{"compound": "Pb3PtSe3Te", "space_group": "#123", "method": "PBEsol", "atomic volume [Å³ per atom]": 26.1}
{"compound": "potassium lanthanum titanium oxide KLaTi2O6", "space_group": "#123", "system": "[100] axis strained uniaxially by -3%", "method": "LDA", "atomic volume [Å³ per atom]": 11.3}